First-principles data

Cd2SeTe(11-20) slab (No. 156), slab thickness = 6.7 Å
functional: DFT (PBEsol)
ionization energy: 5.62 eV

vacancy-ordered double perovskite Rb2TeCl6(111) slab, slab thickness = 12.2 Å
functional: HSE06@PBE
ionization energy: 6.76 eV

Al4P3As(11-20) slab (No. 160), slab thickness = 7.8 Å
functional: DFT-LDA
ionization energy: 5.76 eV

GaAlTe2 (P3m1), sheet, 3 layers
functional: HSE06@PBE
remark: doubtful
ionization energy: 5.17 eV

CaTa2O6(100) slab (No. 136), slab thickness = 9.8 Å
functional: DFT-LDA
ionization energy: 7.85 eV

SiGe(010) slab (No. 15), d_slab = 11.8 Å, hydrogen termination
functional: AM05
ionization energy: 4.34 eV

BaSrO2 (R-3m), (11-20) surface, 3.8 Å film
functional: vdW-DF-cx
ionization energy: 2.60 eV

SrTe2(001) slab (No. 205), slab thickness = 15.9 Å
functional: DFT (PBE)
ionization energy: 5.02 eV

orthorhombic tridymite (SiO2) (No. 20), (110) face, slab thickness = 4.4 Å
functional: HSE06@PBE
ionization energy: 9.71 eV
observed: SiO2 (amorphous): ionisation energy = 9.4 eV

In2TeS, isolated sheet
functional: DFT (PBEsol)
remark: doubtful
ionization energy: 5.50 eV

zinc-blende GaAs(110) slab (No. 216), slab thickness = 12.1 Å
functional: HSE06@PBE
ionization energy: 5.26 eV
observed: ionisation energy = 5.47 eV ((110) face, 300 K, photoelectric threshold)

chalcopyrite CuGaTe2(110) slab, slab thickness = 6.4 Å
functional: r2SCAN meta-GGA
ionization energy: 5.12 eV

MoS2, isolated sheet, biaxially strained in-plane by +1.2%
functional: DFT-LDA
ionization energy: 6.14 eV

Sb4S3Te3 (No. 12), isolated sheet, 1L
functional: r2SCAN+D3(BJ)
ionization energy: 5.34 eV

In3GaTe2SeS, isolated sheet
functional: DFT (PBE)
ionization energy: 5.66 eV

Mg2ZnO3(10-10) slab (No. 164), slab thickness = 7.8 Å
functional: DFT (PBE)
ionization energy: 3.85 eV

Li3PS4 (I-42m), (100) surface, 14.0 Å film
functional: HSE06@PBE
ionization energy: 6.52 eV

NbMoReS6, sheet
functional: DFT (PBE)
ionization energy: 5.64 eV

Sc2InAlN4(11-20) slab (No. 156), slab thickness = 8.7 Å
functional: DFT (PBE)
ionization energy: 4.39 eV

P2Te3(010) slab (No. 62), slab thickness = 5.8 Å
functional: DFT-LDA
ionization energy: 4.97 eV

YIn2Cu3O6 (C2/m), (010) surface, 15.2 Å film
functional: DFT (PBE)
ionization energy: 4.53 eV

GeSnO4(010) slab (No. 65), slab thickness = 10.0 Å
functional: TPSS
ionization energy: 7.17 eV

chalcopyrite AgGaS2(110) slab, slab thickness = 6.0 Å
functional: PBE+D3(BJ)
ionization energy: 6.03 eV

In4TeSeS2, isolated sheet
functional: PBE+D3(BJ)
remark: doubtful
ionization energy: 5.84 eV

Cd3MgZn2O6(10-10) slab (No. 157), slab thickness = 5.1 Å
functional: DFT-LDA
ionization energy: 5.95 eV

YScN2(110) slab (No. 123), slab thickness = 9.5 Å
functional: r2SCAN+rVV10
ionization energy: 3.36 eV

Hf2TiSnS8 (No. 10), isolated sheet, 1L
functional: HSE06 hybrid DFT
ionization energy: 6.87 eV

BN, (110) film, about 8 Å thick, with Al for the outermost B
functional: revPBE
ionization energy: 2.63 eV

InBr3 (No. 12), isolated sheet, 2 ML
functional: PBE+D3(BJ)
ionization energy: 7.21 eV

LaSi2TaO8(100) slab (No. 119), slab thickness = 10.3 Å
functional: HSE06 hybrid DFT
ionization energy: 8.07 eV

ZrSnS4 (P2/m), sheet, 2 layers
functional: optB86b-vdW
ionization energy: 6.67 eV

zinc-blende GaN(110) slab (No. 216), slab thickness = 15.9 Å
functional: HSE06@PBE
ionization energy: 6.63 eV
observed: GaN (P63mc): ionisation energy = 7.5 eV (p-type; sum of electron affinity and band gap)